| Formula | Space group | Case | Theory | Remark | Result |
|---|---|---|---|---|---|
| trigonal HfMoN2 | No. 164 | -3% biaxial strain in the (10-10) plane | PW91 | - | density of states within about 0.2 eV of the Fermi level 0.319 states/eV per atom |
| rock-salt lutetium bismuthide | - | - | PBEsol+D3(BJ) | - | density of states within about 0.2 eV of the Fermi level 0.152 states/eV per atom; mean Fermi velocity 8.071 10⁵ m/s |
| tetragonal Pd3PtNiSi5 | No. 99 | on the lattice of Co3PtNiSi5 | GGA-PBEsol | - | density of states within about 0.2 eV of the Fermi level 0.289 states/eV per atom |
| monoclinic MnFe2Ni3 | No. 10 | -1.5% biaxial strain in the (001) plane | LDA | - | density of states within about 0.2 eV of the Fermi level 1.202 states/eV per atom; spin polarisation near the Fermi level 20.41 %; largest spin moment on one atom 2.207 μB |
| tetragonal titanium monosilicide | No. 129 | - | r²SCAN | - | density of states within about 0.2 eV of the Fermi level 0.938 states/eV per atom |
| Si3CSn2 | P3m1 | +4.5% biaxial strain in the (0001) plane | GGA-PBEsol | - | density of states within about 0.2 eV of the Fermi level 0.103 states/eV per atom; energy relative to the unstrained cell 39.98 meV/atom; mean in-plane stress, positive in tension 6.591 GPa |
| bcc tungsten | - | - | WC | - | density of states within about 0.2 eV of the Fermi level 0.470 states/eV per atom; mean Fermi velocity 8.063 10⁵ m/s |
| TaWCr2P4 | Amm2 | +6.75% shear strain between [100] and [010] | SCAN | - | density of states within about 0.2 eV of the Fermi level 0.384 states/eV per atom; energy relative to the unstrained cell 36.98 meV/atom; shear stress 12.85 GPa |
| tetragonal MoSiC2 | No. 115 | +3% biaxial strain in the (001) plane | GGA-PBE | - | density of states within about 0.2 eV of the Fermi level 0.685 states/eV per atom; mean Fermi velocity 3.783 10⁵ m/s; energy relative to the unstrained cell 16.86 meV/atom; mean in-plane stress, positive in tension 7.502 GPa |
| tetragonal PbBi | No. 123 | -1% biaxial strain in the (110) plane | GGA-PBE | - | density of states within about 0.2 eV of the Fermi level 0.527 states/eV per atom; mean Fermi velocity 10.90 10⁵ m/s; mean in-plane stress, positive in tension -0.324 GPa |
| cubic FeCu2 | No. 225 | - | r²SCAN | - | density of states within about 0.2 eV of the Fermi level 0.732 states/eV per atom; spin polarisation near the Fermi level -61.55 %; largest spin moment on one atom 2.956 μB |
| cubic TaCd3 | No. 221 | +1% biaxial strain in the (001) plane | GGA-PBEsol | - | density of states within about 0.2 eV of the Fermi level 0.356 states/eV per atom; mean Fermi velocity 5.389 10⁵ m/s; energy relative to the unstrained cell 1.704 meV/atom; mean in-plane stress, positive in tension 1.503 GPa |
| tetragonal ZrTaGe2 | No. 123 | - | PW91 | - | density of states within about 0.2 eV of the Fermi level 0.530 states/eV per atom; mean Fermi velocity 4.486 10⁵ m/s |
| rhombohedral Si2CGe | No. 160 | +1.6% biaxial strain in the (0001) plane, other dimensions held | GGA-PBE | - | density of states within about 0.2 eV of the Fermi level 0.199 states/eV per atom; mean in-plane stress, positive in tension 2.483 GPa |
| orthorhombic CaPtCdSn | No. 38 | -1.5% biaxial strain in the (010) plane | GGA-PBE | doubtful: the k-mesh, or the interpolation on it, may be too coarse | density of states within about 0.2 eV of the Fermi level 0.316 states/eV per atom |
| tetragonal iridium disulfide | No. 136 | - | GGA-PBE | - | density of states within about 0.2 eV of the Fermi level 0.984 states/eV per atom; Drude plasma energy (mean over directions) 3.709 eV; Drude plasma energy (in the basal plane) 3.729 eV; Drude plasma energy (along c) 3.667 eV; resistivity times mean free path, ρλ (mean over directions) 10.86 10⁻¹⁶ Ω m²; resistivity times mean free path, ρλ (in the basal plane) 11.40 10⁻¹⁶ Ω m² |